First-principles data

Calculations on triclinic PtNi₂Te₃SeS₂ (space group P1) with SOGGA11 yield a density of states within about 0.4 eV of the Fermi level of 0.477 states/eV per atom. Calculations on a P_As center (next to 4 Al) in trigonal GaAl₃N₂As₂ (space group P3m1) (1 in 8) with HSE yield a density of states within about 0.4 eV of the Fermi level of 0.072 states/eV per atom. Calculations on tetragonal Fr₂CuF₅ (space group P4/mmm) with r2SCAN+D4 yield a density of states within about 0.4 eV of the Fermi level of 0.246 states/eV per atom and a spin polarisation near the Fermi level of 48.73 %. With BEEF-vdW, we obtain for trigonal YScAu₂Ge₂ (space group P3m1) (remark: doubtful: the average over energy may be far from the value at the Fermi level itself, and can even change the other way) a density of states within about 0.4 eV of the Fermi level of 0.405 states/eV per atom. With r²SCAN, we obtain for V substituting for Nb in NbRh2Pt (space group P4/mmm) (1 in 8) a density of states within about 0.4 eV of the Fermi level of 0.623 states/eV per atom. Calculations on a neutral V_C center (next to 3 Hf and 3 Mo) in rhombohedral Ti₂Hf₂MoC₅ (space group R-3m) (40-atom cell) with HSE yield a density of states within about 0.4 eV of the Fermi level of 0.184 states/eV per atom. Calculations on Hf substituting for Ta in Ta2Mo9 (space group P-1) (1 in 6) with GGA-PBEsol yield a density of states within about 0.4 eV of the Fermi level of 0.511 states/eV per atom. Calculations on monoclinic Ta₂TiNb₃Pt₂ (space group C2) with r²SCAN yield a density of states within about 0.4 eV of the Fermi level of 0.803 states/eV per atom and an energy of mixing from Ta3Nb3Pt2 and Ti3Nb3Pt2 in the R32 structure of -10.74 meV/atom. Calculations on a P_Te center (site 2 of 2) in monoclinic Y₄SiSbTe₂ (space group P2/m) (8.33% P) with HSE yield a density of states within about 0.4 eV of the Fermi level of 0.215 states/eV per atom. Calculations on a neutral Vac_Ta center (next to 1 Au, 3 Ta and 12 V) in trigonal Ta₃V₈Au (space group P3m1) (36-atom cell) with HSE yield a density of states within about 0.4 eV of the Fermi level of 0.702 states/eV per atom. Calculations on a neutral Pt_Sb center (site 2 of 3) in tetragonal Sr₂PtNi₃Sb₄ (space group P-4m2) (30-atom cell) with r2SCAN+SOC yield a density of states within about 0.4 eV of the Fermi level of 0.581 states/eV per atom. Calculations on a neutral Ga_V center in trigonal VMo₃Ga₂C₂ (space group P3m1) (32-atom cell) with HSE yield a density of states within about 0.4 eV of the Fermi level of 0.417 states/eV per atom. Calculations on a neutral Zn_Ag center in orthorhombic Y₅AgZn₂ (space group Fmmm) (32-atom cell) with r2SCAN+SOC yield a density of states within about 0.4 eV of the Fermi level of 1.030 states/eV per atom. With HSE, we obtain for tetragonal Ba₄Zn₄N (space group I4/mmm) a density of states within about 0.4 eV of the Fermi level of 0.623 states/eV per atom. With r²SCAN, we obtain for a neutral V_Nb center (site 1 of 3) in tetragonal Nb₅Ru (space group P4/mmm) (24-atom cell) a density of states within about 0.4 eV of the Fermi level of 0.801 states/eV per atom. With rVV10, we obtain for SnPt2SSe5 (space group P3m1) a density of states within about 0.4 eV of the Fermi level of 0.202 states/eV per atom. With HSE, we obtain for hexagonal Y₂NbIr₃ (space group P6₃/mmc) a density of states within about 0.4 eV of the Fermi level of 0.521 states/eV per atom. With HSE12, we obtain for a neutral Yb_Cd center in cubic YbCu₄Cd (space group F-43m) (24-atom cell) (remark: doubtful) a density of states within about 0.4 eV of the Fermi level of 0.316 states/eV per atom. Calculations on an As_P center in triclinic Sc₆P₂Te₃S (space group P-1) (1 in 6) with GGA-PBEsol yield a density of states within about 0.4 eV of the Fermi level of 0.443 states/eV per atom. Calculations on monoclinic Hf₂Zr₂FeNiAs₂ (space group Pm) with r2SCAN+rVV10 yield a density of states within about 0.4 eV of the Fermi level of 0.676 states/eV per atom and an energy of mixing from Zr4FeNiAs2 and Hf4FeNiAs2 in the Pm structure of 2.036 meV/atom. With r²SCAN, we obtain for a neutral La_Pt center (4-fold site) in tetragonal La₂IrPt₃Si₄ (space group P-4m2) (40-atom cell) a density of states within about 0.4 eV of the Fermi level of 0.418 states/eV per atom. With GGA-PBEsol, we obtain for Sr2PdCu4Sb3 (space group C222) a density of states within about 0.4 eV of the Fermi level of 0.298 states/eV per atom. With r²SCAN, we obtain for a neutral Y vacancy (next to 2 Bi, 3 Ga and 10 Y) in Y10Ga3Bi3 (space group P-62m) (32-atom cell) a density of states within about 0.4 eV of the Fermi level of 0.751 states/eV per atom. With HSEsol, we obtain for NbRu3Ge2 (space group P4/mmm) a density of states within about 0.4 eV of the Fermi level of 0.452 states/eV per atom.